At the r2SCAN+rVV10+SOC level, LuHCl (R3̄m) shows a ΔHf of -1.62 eV per atom. According to HSE06, V₂Ni₂O₇ (C2/m) has a ΔHf of -2.07 eV per atom. According to r2SCAN, beta-Mn-type Al₂Mo₃C has a ΔHf of -0.22 eV per atom. According to PBEsol, Ga₄Sc₂La (Immm) has a ΔHf of -0.64 eV per atom. At the PBEsol level, Ag7Al3 (P-1) shows a ΔHf of -0.10 eV per atom. According to PBEsol, Hg₂CdAg₃P₃S₁₂ (C2) has a ΔHf of -0.26 eV per atom. At the r2SCAN level, Hf4CN2 (P1) shows a ΔHf of -1.42 eV per atom. According to PET-OMat-S (machine-learned potential), AuRbTe (P6₃/mmc) has a ΔHf of -0.68 eV per atom.